Computed values

CaNbO3 [No. 62], (210) face
functional: r²SCAN
surface energy per unit area: 1.41 J/m2

Rh2HfSn [No. 139], (112) face
functional: r²SCAN
work function: 4.15 eV